DFT results

DFT (LDA) run on Ca₄AlSn₃ in C2/c, #15, Na atom occupying a Ca lattice site, site fraction 1/16 (remark: doubtful) finished: density of states N(E) averaged over approximately E_F ± 0.4 eV = 0.323 states/eV per atom
r²SCAN+SOC run on Ta₆C₃N in R3, #146, B atom occupying a C lattice site (site 3 of 3), site fraction 1/12 finished: density of states N(E) averaged over approximately E_F ± 0.4 eV = 0.370 states/eV per atom
DFT (r2SCAN) run on Hf₂Ti₂VSe₁₀, isolated sheet finished: density of states N(E) averaged over approximately E_F ± 0.4 eV = 0.257 states/eV per atom, spin polarization near E_F = 55.96 %, maximum site-projected spin moment = 1.392 μ_B
DFT (LDA) run on RbPdCuF₅ in Imma, #74, neutral antisite Pd on the Cu sublattice, 32-site supercell finished: density of states N(E) averaged over approximately E_F ± 0.4 eV = 0.594 states/eV per atom, net spin magnetization integrated over the cell = 0.002 μ_B, maximum site-projected spin moment = 0.001 μ_B
SCAN run on CsCl-type YAl, Sr atom occupying an Y lattice site, site fraction 1/16 (remark: doubtful) finished: density of states N(E) averaged over approximately E_F ± 0.4 eV = 0.386 states/eV per atom
WC run on SrGa3Al4 in P4/mmm, Ge substituting for Al, 1 in 16 finished: density of states N(E) averaged over approximately E_F ± 0.4 eV = 0.294 states/eV per atom
DFT (r2SCAN) run on TiAl₂ in I4₁/amd, #141, Sb atom occupying a Ti lattice site, site fraction 1/8 finished: density of states N(E) averaged over approximately E_F ± 0.4 eV = 0.487 states/eV per atom
AM05 run on Ca₂RhPdSn₄ in Amm2, #38 finished: density of states N(E) averaged over approximately E_F ± 0.4 eV = 0.378 states/eV per atom
DFT (r2SCAN) run on TiPd6In in P4/mmm finished: density of states N(E) averaged over approximately E_F ± 0.4 eV = 0.471 states/eV per atom
DFT (r2SCAN) run on Ca₂Co₄Ge₃P in P4mm, #99 finished: density of states N(E) averaged over approximately E_F ± 0.4 eV = 0.488 states/eV per atom, spin polarization near E_F = 14.13 %, maximum site-projected spin moment = 0.546 μ_B
rVV10 run on WSnS2Se2 in P-6m2, Pb substituting for Sn, 1 in 4 finished: density of states N(E) averaged over approximately E_F ± 0.4 eV = 0.396 states/eV per atom
DFT (LDA) run on YPt5As in P4/mmm finished: density of states N(E) averaged over approximately E_F ± 0.4 eV = 0.249 states/eV per atom
DFT (LDA) run on SrRhCoSi₂ in I4̄m2, #119, neutral antisite Rh on the Co sublattice, 25-site supercell finished: density of states N(E) averaged over approximately E_F ± 0.4 eV = 0.438 states/eV per atom
HISS run on BaNb₇O₉ in P4/mmm, #123 finished: density of states N(E) averaged over approximately E_F ± 0.4 eV = 0.122 states/eV per atom
hybrid DFT (HSE06) run on CaAu₂In in Fm3̄m, #225, Ga atom occupying an Au lattice site, site fraction 1/16 finished: density of states N(E) averaged over approximately E_F ± 0.4 eV = 0.328 states/eV per atom
HISS run on Sr2Pd4SnSb3 in P-4m2, neutral Sr interstitial, 30-atom cell finished: density of states N(E) averaged over approximately E_F ± 0.4 eV = 0.346 states/eV per atom
rev-vdW-DF2 run on Ag3AsO4 in P-43n, Hg substituting for Ag, 8.33% Hg finished: density of states N(E) averaged over approximately E_F ± 0.4 eV = 0.069 states/eV per atom
DFT (r2SCAN) run on Ta8PdPt in P-1 finished: density of states N(E) averaged over approximately E_F ± 0.4 eV = 0.772 states/eV per atom, Voigt–Reuss–Hill shear modulus = 71.83 GPa, Hill Young's modulus E_H = 194.1 GPa, excess enthalpy over a mechanical mixture of I4/m Ta₄Pt and I4/m Ta₄Pd = -2.026 meV atom⁻¹, isotropic Poisson ratio (VRH) = 0.351, v_L (polycrystal) = 4.328 km s⁻¹
DFT-PBEsol run on Ni₃O₈ in R3̄, #148, S atom occupying an O lattice site (4-fold site), site fraction 1/24 (remark: not the ground state; doubtful) finished: density of states N(E) averaged over approximately E_F ± 0.4 eV = 0.469 states/eV per atom, spin polarization near E_F = -12.31 %, net spin magnetization integrated over the cell = 0.475 μ_B, maximum site-projected spin moment = 1.192 μ_B
AM05 run on C15 TiCo2 in Fd-3m finished: density of states N(E) averaged over approximately E_F ± 0.4 eV = 1.426 states/eV per atom
r²SCAN+rVV10 run on Zr₃IrRhAuZn₃ in P3, #143, Ag atom occupying an Ir lattice site, site fraction 1/6 finished: density of states N(E) averaged over approximately E_F ± 0.4 eV = 0.590 states/eV per atom
hybrid DFT (HSE06) run on HfNiAl₅ in P4/mmm, #123 finished: density of states N(E) averaged over approximately E_F ± 0.4 eV = 0.298 states/eV per atom
DFT (r2SCAN) run on Zr3Ti3GaSb2 in P-62m, Pb substituting for Sb, 1 in 6 finished: density of states N(E) averaged over approximately E_F ± 0.4 eV = 0.575 states/eV per atom
DFT-PBEsol run on Ti₃CoAl₈ in P2/m, #10, neutral Ti monovacancy (next to 12 Al), 24-site supercell finished: density of states N(E) averaged over approximately E_F ± 0.4 eV = 0.556 states/eV per atom